DFT results

formula, space group, case, functional, remark, result, experiment
trigonal In2B4PSb5, P3m1, -0.75% equibiaxial strain in (0001), HSE06, -, density of states N(E) averaged over approximately E_F ± 0.4 eV 0.254 states/eV per atom, -
monoclinic TaAg4, C2/m, -, PBEsol, -, density of states N(E) averaged over approximately E_F ± 0.4 eV 0.691 states/eV per atom; Voigt–Reuss–Hill shear modulus 39.98 GPa; E_VRH 110.2 GPa; maximum phonon frequency at Γ (simulation cell) 184.2 cm^-1; Poisson's ratio from the Hill-averaged bulk and shear moduli 0.378; polycrystalline longitudinal sound velocity 4.079 km s⁻¹, -
tetragonal CaZrN2, P4/mmm, ordered P2/m structure with 67% unlike-atom pairs, HSE06, -, density of states N(E) averaged over approximately E_F ± 0.4 eV 0.083 states/eV per atom, -
monoclinic TaHfC2, C2/m, with the lattice vectors of TaNbC2, PBEsol, -, density of states N(E) averaged over approximately E_F ± 0.4 eV 0.263 states/eV per atom, -
monoclinic BaGd2Se3, C2/m, -, r2SCAN, -, density of states N(E) averaged over approximately E_F ± 0.4 eV 0.562 states/eV per atom; highest spin magnetic moment among all atomic sites 7.121 μB, -
monoclinic Sc2Pd4ZnIn, C2, -, BEEF-vdW, -, density of states N(E) averaged over approximately E_F ± 0.4 eV 0.574 states/eV per atom, -
trigonal VWS3Se, P3m1, at 2 gigapascals, LDA, -, density of states N(E) averaged over approximately E_F ± 0.4 eV 0.423 states/eV per atom; spin polarization ratio near the Fermi energy -3.88 %; highest spin magnetic moment among all atomic sites 0.373 μB, -
monoclinic LiP2VS6, P2/c, -, LDA, not the ground state, density of states N(E) averaged over approximately E_F ± 0.4 eV 0.288 states/eV per atom; spin polarization ratio near the Fermi energy 31.47 %; highest spin magnetic moment among all atomic sites 1.545 μB, -
Ta2CoIrGe2, Pmc21, -1.2% biaxial strain in the (100) plane, r2SCAN-L, "doubtful: the average over energy may be far from the value at the Fermi level itself, and can even change the other way", density of states N(E) averaged over approximately E_F ± 0.4 eV 0.445 states/eV per atom, -
trigonal NbV2S2Se4, P3m1, FM spin arrangement, LDA, -, density of states N(E) averaged over approximately E_F ± 0.4 eV 0.636 states/eV per atom; spin polarization ratio near the Fermi energy -3.75 %; highest spin magnetic moment among all atomic sites 0.734 μB, -
Zr6C2O, P42/mnm, -, r2SCAN+rVV10, -, density of states N(E) averaged over approximately E_F ± 0.4 eV 0.541 states/eV per atom, -
tetragonal MnFe9CoPt, I4/mmm, ordered I4/mmm structure with 0% unlike-atom pairs, PBEsol, -, density of states N(E) averaged over approximately E_F ± 0.4 eV 1.003 states/eV per atom; spin polarization ratio near the Fermi energy 3.84 %; highest spin magnetic moment among all atomic sites 2.518 μB; energy relative to the ordered P4mm structure -1.585 meV/atom, -
LiNbCoAl, P4/nmm, -, MS0, -, density of states N(E) averaged over approximately E_F ± 0.4 eV 0.651 states/eV per atom, -
orthorhombic MoCu, Pnma, -, r2SCAN, -, density of states N(E) averaged over approximately E_F ± 0.4 eV 0.641 states/eV per atom; total-energy difference E − E_Pmma 10.17 meV/atom, -
hexagonal Nb2CrFe3, P63/mmc, uniaxial strain ε = +2.4% along [0001], r2SCAN, doubtful, density of states N(E) averaged over approximately E_F ± 0.4 eV 0.969 states/eV per atom; spin polarization ratio near the Fermi energy -0.32 %; highest spin magnetic moment among all atomic sites 2.502 μB; ΔE vs. the undeformed cell 5.794 meV/atom; uniaxial stress σ (positive in tension) 5.464 GPa, -
Ti3ZrBi2P2, P3m1, P3m1 order with 27% unlike pairs, WC, -, density of states N(E) averaged over approximately E_F ± 0.4 eV 0.529 states/eV per atom, -
orthorhombic Co10NiPtAl4, Imm2, uniaxial strain ε = -1.5% along [100], PBEsol, -, density of states N(E) averaged over approximately E_F ± 0.4 eV 1.207 states/eV per atom; spin polarization ratio near the Fermi energy -61.79 %; highest spin magnetic moment among all atomic sites 1.343 μB; ΔE vs. the undeformed cell 1.783 meV/atom; uniaxial stress σ (positive in tension) -3.415 GPa, -
orthorhombic Y4CSeS, Imma, -, MS-B86bl, -, density of states N(E) averaged over approximately E_F ± 0.4 eV 0.502 states/eV per atom, -
cubic NiO, Fm-3m, FM spin arrangement, LDA, -, density of states N(E) averaged over approximately E_F ± 0.4 eV 1.002 states/eV per atom; highest spin magnetic moment among all atomic sites 0.000 μB, "NiO (Fm-3m): ordered moment = 1.8 μB (for Ni, antiferromagnetic)"
orthorhombic TaV2Ni6Hg3, Cmmm, -, AM05, -, density of states N(E) averaged over approximately E_F ± 0.4 eV 0.981 states/eV per atom, -
trigonal TaSn3SSe7, P3m1, -, r2SCAN+D3(BJ), -, density of states N(E) averaged over approximately E_F ± 0.4 eV 0.207 states/eV per atom, -
MnFe5CoGe, P2/m, +3% biaxial strain in the (100) plane, PBEsol, "doubtful: the average over energy may be far from the value at the Fermi level itself, and can even change the other way", density of states N(E) averaged over approximately E_F ± 0.4 eV 0.984 states/eV per atom, -
orthorhombic CdSnSb2, Pmn21, -, LDA, -, density of states N(E) averaged over approximately E_F ± 0.4 eV 0.167 states/eV per atom, -
orthorhombic Ag2Te2O7, Imma, -1.5% equibiaxial strain in (001), PBEsol, "doubtful: the average over energy may be far from the value at the Fermi level itself, and can even change the other way", density of states N(E) averaged over approximately E_F ± 0.4 eV 0.324 states/eV per atom, -
rhombohedral IrSn, R-3m, -, WC, -, density of states N(E) averaged over approximately E_F ± 0.4 eV 0.599 states/eV per atom, -
trigonal Ba3SrRh2O9, P-3m1, at 3 gigapascals, PBEsol, -, density of states N(E) averaged over approximately E_F ± 0.4 eV 0.476 states/eV per atom; spin polarization ratio near the Fermi energy -28.87 %; highest spin magnetic moment among all atomic sites 1.053 μB, -
orthorhombic WO2, Pbcn, with the lattice vectors of SnO2, vdW-DF, -, density of states N(E) averaged over approximately E_F ± 0.4 eV 0.533 states/eV per atom, -
monoclinic Ir2CoZn, C2/m, "spiral order, spins rotating in 120° steps", PBEsol, -, density of states N(E) averaged over approximately E_F ± 0.4 eV 1.240 states/eV per atom; highest spin magnetic moment among all atomic sites 0.837 μB, -
SnGe11, C222, "-1.5% biaxial strain in the (010) plane, other dimensions held", PBEsol, -, density of states N(E) averaged over approximately E_F ± 0.4 eV 0.045 states/eV per atom; ΔE vs. the undeformed cell 5.440 meV/atom; mean in-plane normal stress in the tension-positive convention -2.446 GPa, -
CrPtF6, P-1, no spin, PBEsol, -, density of states N(E) averaged over approximately E_F ± 0.4 eV 0.969 states/eV per atom; energy relative to the FM-initialized state 933.0 meV per Cr atom, -
orthorhombic Ti5TaRu6, Cmmm, -, r2SCAN, -, density of states N(E) averaged over approximately E_F ± 0.4 eV 0.408 states/eV per atom, -
tetragonal Ta7VAu4, I4mm, -, HSE06, -, density of states N(E) averaged over approximately E_F ± 0.4 eV 0.511 states/eV per atom, -